Task: estimate the r2SCAN result for an In atom (bonded to 5 O; 3.87 Å from the defect) at an O vacancy (charge 0; the missing O was bonded to 2 In, 1 Ga and 1 Zn; nearest metals In at 1.7 Å, Zn at 1.9 Å, In at 2.5 Å, Ga at 2.6 Å and Zn at 3.5 Å) in amorphous In-Ga-Zn oxide (In:Ga:Zn = 4:2:3) (remark: not checked against measurements; a learned potential made the glass; it may ionize in a larger cell; with the core hole its sign may differ).
Answer: initial-state In 1s binding-energy shift (relative to its element's mean in the defect-free film) -0.07 eV and initial-state In 1s binding-energy shift (relative to the same atom without the defect) 0.03 eV

Task: estimate the PBE0-D3(BJ)//ωB97X-D3(BJ) result for the gas-phase dissociative electron attachment e⁻ + PGMEA → CH3OCH2C(CH3)OC(O)CH3 + H⁻ (parent molecule: 1-methoxy-2-propyl acetate) (remark: not checked against measurements).
Answer: thermochemical threshold energy at 0 K 3.38 eV

Task: estimate the harmonic transition-state theory on r2SCAN+rVV10//rev-vdW-DF2 result for the reaction cyclo[CH2CH2CH2CH2CH2]* → cyclo[CH2CH2CH2CH2CH]* + H* on Si-terminated ZrSi2(021) (axes c < a < b) (remark: the same calculation in rev-vdW-DF2 missed its lab check on barriers; the barrier may be too low, as DFT didn't follow the whole path).
Answer: log10 of the forward rate constant in s⁻¹ (200 °C) 0.0, log10 of the forward rate constant in s⁻¹ (300 °C) 2.0, log10 of the forward rate constant in s⁻¹ (400 °C) 3.5, log10 of the backward rate constant in s⁻¹ (300 °C, per site at unit coverages) -5.8 and log10 of the reaction probability per collision from the gas (300 °C) -10.4

Task: estimate the DD-PBE0 on HSE06 geometries result for F on O's site next to interstitial F in InGaZnO4 (P2/m) (Ga and Zn ordered in rows, charge +2, spin 1, on the O site with 2 Ga and 2 Zn at a mean 1.99 Å, about C1 symmetry, nucleus: Ga with 5 O at 1.87 to 2.07 Å, 1.94 Å from the atom with the most spin) (remark: the defect's images may have set the spin's place).
Answer: quadrupole coupling eQVzz/h of ⁶⁹Ga 19.8 MHz and net spin on the atom (in its Voronoi cell) -0.009 electrons

Q: What does B2GP-PLYP-D3(BJ)//ωB97X-D3(BJ) give for the gas-phase dissociation Al(EtCp)Me → Al(EtCp) + CH3 (remark: not checked against measurements)?
A: The bond dissociation energy at 0 K is 1.01 eV.

Q: What does r2SCAN with spin–orbit coupling + Boltzmann transport with a constant mean free path give for Ag16Ca6N (#229) (r2SCAN-optimized geometry) (remark: not checked against measurements)?
A: The transverse orbital magnetoresistance Δρ/ρ (averaged over three axes, with field times mean free path at 100 T nm) is 9.0 %, the transverse orbital magnetoresistance Δρ/ρ (averaged over three axes, with field times mean free path at 1000 T nm) is 130 %, the longitudinal orbital magnetoresistance Δρ/ρ (averaged over three axes, with field times mean free path at 100 T nm) is 5.8 % and the longitudinal orbital magnetoresistance Δρ/ρ (averaged over three axes, with field times mean free path at 1000 T nm) is 59 %.

Q: What does ωB97M-V//ωB97X-D3(BJ) give for the pre-reaction complex for the gas-phase abstraction reaction InCl3 + SiCl3 → InCl2 + SiCl4 (spin multiplicity 2) (remark: not checked against measurements)?
A: The enthalpy at 298 K relative to the separated reactants is -35.7 kJ/mol.

Q: What does scalar-relativistic r2SCAN give for an isolated La⁰–W⁰ atom pair (lowest state found, repulsive part of V(R), classical collision of moving La with stationary W, lab-frame projectile energy) (remark: not checked against measurements)?
A: The nuclear stopping cross section (at 176 eV) is 472 eV Å², the nuclear stopping cross section (at 527 eV) is 952 eV Å², the nuclear stopping cross section (at 1756 eV) is 1860 eV Å² and the nuclear stopping cross section (at 5267 eV) is 3170 eV Å².

Q: What does r2SCAN give for an O atom (bonded to 1 Ga and 3 Zn; 3.57 Å from the defect) at an O vacancy (charge +2; the missing O was bonded to 1 Ga and 3 Zn; nearest metals Zn at 1.8 Å, Zn at 2.3 Å, Zn at 2.3 Å, Ga at 2.3 Å and Ga at 3.2 Å) in a-InGaZnO (In:Ga:Zn = 1:1:4) (remark: not checked against measurements; a learned potential made the glass; includes a lasting rearrangement of the glass; without the cell's charged background, about 0.2 eV higher per unit of positive charge; with the core hole its sign may differ)?
A: The initial-state O 1s binding-energy shift (relative to its element's mean in the defect-free film) is 0.55 eV and the initial-state O 1s binding-energy shift (relative to the same atom without the defect) is -0.10 eV.

Q: What does r2SCAN+rVV10 give for the reaction HfCp(NMe2)3 → C11H22HfN3* + H* (by C-H scission; HfCp(NMe2)3 = (cyclopentadienyl)tris(dimethylamido)hafnium) at a full inhibitor layer of pyridine (bound by pyridine → C5H4N* + ½ H2; 4.7 per nm²), less one molecule per cell, on clean copper (111) surface (slab cell with a surface area of 1.48 nm²) (remark: not checked against measurements; a product has no bond to the surface, and might desorb)?
A: The reaction energy (from the separated reactants to the adsorbed products) is 0.28 eV.

Task: estimate the PBEsol on HSE06 geometries result for a Si dangling bond (backed by two Si and one Ge) (charge -1; 0.5 Å into the Si0.5Ge0.5 from the interface; nearest its centre are Si at 0.0 Å, Si at 2.4 Å and Si at 2.4 Å) in a stack of SiO2/Si0.5Ge0.5(001) stack with the Si0.5Ge0.5 coherently strained to silicon (remark: atoms' shifts narrowly missed their lab check; one small model of the interface; the alloy is an ordered stand-in).
Answer: initial-state Si 2p binding-energy shift caused by the defect (one atom 0.0 Å from the defect's centre) -0.98 eV, initial-state Si 2p binding-energy shift caused by the defect (one atom 2.4 Å from the defect's centre, the lower in value of 2 sorts there) -0.53 eV, initial-state Si 2p binding-energy shift caused by the defect (one atom 2.4 Å from the defect's centre, the higher in value of 2 sorts there) -0.46 eV, initial-state Ge 2p binding-energy shift caused by the defect (one atom 2.4 Å from the defect's centre) -0.47 eV, initial-state O 1s binding-energy shift caused by the defect (one atom 3.1 Å from the defect's centre) -0.28 eV and initial-state O 1s binding-energy shift caused by the defect (one atom 3.3 Å from the defect's centre) -0.46 eV

Task: estimate the r2SCAN on r2SCAN+rVV10 geometries result for a surface Ni atom (bonded to 6 Al and 4 Ni, and to C of the adsorbate; 0.1 Å below the adsorbate-free surface's top heavy atom; one of 2 alike) beside reacted hexafluorobutadiene (split into 2 × F (on Al) and C4F4 (on Al and Ni)) on clean (110)-oriented NiAl surface (coverage = 1.08/nm2) (remark: other products may be lower).
Answer: Bader charge of Ni (ground state) -1.25 e, Bader charge of Ni (with the core hole, counting its charge) -0.52 e and range of the initial-state Ni 2p3/2 shifts over the like atoms (highest less lowest) 0.21 eV

Q: What does RPBE on r2SCAN+rVV10 geometries give for single Cd atom on free-standing graphene with a C monovacancy whose 3 edge atoms are substituted by N (remark: the same calculation in r2SCAN+rVV10 missed its lab check)?
A: The binding energy (at its deepest site, against the free atom, positive if bound) is 0.28 eV, the energy relative to the free atom (at the transition state for passing through) is 4.63 eV, the energy relative to an adatom on the pristine sheet (at its deepest site) is -0.39 eV and the energy relative to an adatom on the pristine sheet (at the transition state for passing through) is 4.51 eV.

Task: estimate the RPBE//rev-vdW-DF2 result for the reaction CH2CNC* → CH2C* + CN* on Al-terminated RuAl(100).
Answer: activation barrier from the adsorbed reactant 1.53 eV

Q: What does r2SCAN+rVV10 give for the reaction HfCp(NMe2)3 → C11H22HfN3* + H* (by C-H scission; HfCp(NMe2)3 = (cyclopentadienyl)tris(dimethylamido)hafnium) at a full inhibitor layer of methanesulfonic acid (bound by MeSO3H → CH3SO3* + ½ H2; 5.7 per nm²) on clean ruthenium (0001) surface (slab cell with a surface area of 1.57 nm²) (remark: not checked against measurements; a higher saddle may lie on the way; an inhibitor lifts off the surface, over an unknown barrier; includes a rearrangement of the surface; the inhibitors move aside, over an unknown barrier)?
A: The transition-state energy (relative to the separated reactants) is 0.68 eV, the activation barrier (from the adsorbed state) is 1.45 eV and the shift of the transition-state energy by the inhibitor (inhibited less uninhibited surface, each at its best site) is 3.74 eV.

Q: What does r2SCAN+rVV10 give for the reaction CHO2* + H2 → HCOOH + H* at a full inhibitor layer of HCOOH (bound by HCOOH + OH* → CHO2* + H2O; 1.4 per nm²) on methylated amorphous SiO2 (a model of SiOCH), with 2.8 Si-CH3 and 1.4 OH per nm² (1.45 nm² cell) (remark: one patch of a glass that a learned potential made; the slab may have a lower form)?
A: The Bader charge of the reacting Si atom at the transition state is 3.30 e.

Task: estimate the rev-vdW-DF2 result for substitutional Ge at the Co site 0.1 Å below the Co/Si-terminated CoSi(100) surface (remark: this method missed its lab check on pure metals; the clean slab may be magnetic).
Answer: substitution energy (Ge taken from solid Ge, Co returned to ferromagnetic solid Co) 0.38 eV

Q: What does r2SCAN on HSE06 geometries give for the v_Zn defect in B4 ZnO (charge +1, spin 3/2, about C3v symmetry, nucleus: Zn with 4 O at 1.91 to 2.00 Å, 3.29 Å from the atom with the most spin, mean of 3 alike)?
A: The quadrupole coupling eQVzz/h of ⁶⁷Zn is -9.96 MHz and the net spin on the atom (in its Voronoi cell) is 0.010 electrons.

Task: estimate the LAK ΔSCF on r2SCAN geometries result for a Ta atom (bonded to 6 N at 2.13 to 2.47 Å; 2.1 Å into the electrode from the electrode's outer plane) in a stack of monoclinic HfO2(001) between TaN(001) electrodes (remark: atoms' shifts narrowly missed their lab check; one small model of the interface; the stack has a lower, rebuilt form).
Answer: difference of the Ta 4f binding energy from that of gaseous TaF5 (the solid's counted from the Fermi level, and the gas's from the vacuum level) -12.07 eV and core-level Ta 4f binding-energy shift (relative to the mean line inside the electrode) -0.21 eV

Q: What does r2SCAN give for a Si dangling bond (backed by three Si, a centre of the Pb family) near the interface of SiO2 on Si(001) (model 2) (1.2 Å into the Si from interface 2, total charge 0, reaction: Si-H + H′2 → Si-H′ + HH′) (remark: one path at one site in one model; the same calculation in HSE06 missed its lab check)?
A: The reverse barrier is 2.50 eV.

Task: estimate the r2SCAN on r2SCAN+rVV10 geometries result for the reaction Si-N + HF → Si-F + H-N of one molecule with one Si-N bond in amorphous Si2N2O (at one 1.75 Å bond picked as typical, with the attacked Si bonded to 4 N, and the leaving N to 3 Si at angles of 109° and 121° to the bond) (remark: the same calculation in r2SCAN+rVV10 missed its lab check on reaction energies; a learned potential made the glass; the attacked bond doesn't fully break).
Answer: reaction energy (from the free gas and the empty glass, negative if favourable) 0.32 eV

Task: estimate the PBEsol ΔSCF on r2SCAN geometries result for the (B_Si–O_C) defect complex in 4H-SiC (4H polytype, charge +1, on the Si site with 4 C at 1.88 to 1.89 Å and the C site with 4 Si at 1.88 to 1.90 Å, atom: C with 1 B at 1.63 Å and 3 Si at 1.91 to 1.92 Å, 1.6 Å from the defect) (remark: such values missed their lab check).
Answer: core-level C 1s binding-energy shift (relative to the same site in the perfect crystal) 0.49 eV and core-level C 1s binding-energy shift (relative to the mean over C's sites in the perfect crystal) 0.47 eV

Q: What does harmonic transition-state theory on rev-vdW-DF2 give for the reaction cyclo[C(CH3)CH2CH2CH2CH]* → cyclo[C(CH3)CH2CH2CHCH]* + H* on Al/Sc-terminated Al3Sc(111) (remark: this method missed its lab check on barriers)?
A: The log10 of the forward rate constant in s⁻¹ (200 °C) is 6.7, the log10 of the forward rate constant in s⁻¹ (300 °C) is 7.6, the log10 of the forward rate constant in s⁻¹ (400 °C) is 8.2, the log10 of the backward rate constant in s⁻¹ (300 °C, per site at unit coverages) is 6.1 and the log10 of the reaction probability per collision from the gas (300 °C) is -3.7.

Task: estimate the optB88-vdW//rev-vdW-DF2 result for the reaction CHCC* → CH* + C2* on W(110) (remark: not checked against measurements).
Answer: reaction energy (each species adsorbed separately) -1.28 eV